monoclinic Bi₆Y₅La (C2/m, #12), uniaxial strain ∥ [100]: -0.8%
functional: r2SCAN meta-GGA
longest distance from Y to its first shell of neighbours: 3.190 Å
mean transverse strain: 0.236 %

orthorhombic PtY₂ (Pnma, #62), (100) plane strained biaxially by -1%
functional: r2SCAN meta-GGA
longest distance from Y to its first shell of neighbours: 3.056 Å
strain normal to the (100) plane: 1.065 %

Y2C3N6 (C2/m), +1% uniaxial strain along [010]
functional: HSE06 hybrid DFT
longest distance from Y to its first shell of neighbours: 2.499 Å
mean transverse strain: -0.219 %

La2YMn4Sn4 (Immm), at 4 GPa
functional: r2SCAN meta-GGA
remark: not the ground state
longest distance from Y to its first shell of neighbours: 3.197 Å
change in volume: -5.497 %

monoclinic ZnNiY₂ (P2₁/m, #11), uniaxial strain ∥ [001]: +1.6%
functional: r2SCAN meta-GGA
longest distance from Y to its first shell of neighbours: 3.140 Å
mean transverse strain: -0.589 %

orthorhombic Cu₃Y₃CdMg₂ (Amm2, #38), (001) plane strained biaxially by -2.25%
functional: r2SCAN meta-GGA
longest distance from Y to its first shell of neighbours: 3.354 Å
strain normal to the (001) plane: 2.340 %

orthorhombic Pd₆Sc₃Lu₂Y (Immm, #71), uniaxial strain ∥ [001]: +1%
functional: r2SCAN meta-GGA
longest distance from Y to its first shell of neighbours: 2.976 Å
mean transverse strain: -0.335 %

Mg3Y2Co2 (C2/m), +1.5% biaxial strain in the (010) plane
functional: r2SCAN meta-GGA
longest distance from Y to its first shell of neighbours: 3.736 Å
strain normal to the (010) plane: -1.694 %

orthorhombic GaZnY (Imm2, #44), uniaxial strain ∥ [001]: -3%
functional: DFT (PBEsol)
longest distance from Y to its first shell of neighbours: 3.599 Å
mean transverse strain: 0.774 %